With r2SCAN+rVV10//PBE0-D3(BJ), we obtain for the gas-phase reaction AlH(CH3)Cl → AlCl + CH4 (remark: not checked against measurements) a 298 K enthalpy of reaction of 77.5 kJ/mol. Calculations on the exchange of a host Ta atom with a neighboring Ta vacancy in SiTa2 in No. 140 (3.26 Å jump with fractional vector 0.5, 0.17, 0) with DFT (PBEsol) (remark: not checked against measurements) yield a migration barrier of 4.44 eV. With LAK on r2SCAN geometries, we obtain for a Ga atom (neighbours O at 1.88, 1.90, 1.93 and 1.99 Å; H at 1.67 Å; nearest metal Zn at 2.93 Å; 1.67 Å from the defect) at interstitial H (charge -1; as H on metal; nearest metals Ga at 1.7 Å, Ga at 2.0 Å, Zn at 2.9 Å, Ga at 2.9 Å and Ga at 3.4 Å) in low-density amorphous InGaZnO4 (5.53 g/cm³) (remark: such values missed their lab check; a learned potential made the glass; usually not the lowest form at this charge; includes a lasting rearrangement of the glass; the sign means little, as η is near 1) a ⁷¹Ga quadrupole coupling constant (C_Q) of 12.6 MHz and an electric field gradient asymmetry parameter of 0.90. With DFT (r2SCAN), we obtain for Ti(Nb) in Nb in No. 229 (remark: the same calculation in PBEsol missed its lab check) a defect relaxation volume of -1.0 Å3, a biaxial strain coefficient of the formation energy, (110) plane, tensile strain positive of 5 meV/% and a formation energy change per unit tensile strain under [100] uniaxial stress of 3 meV/%.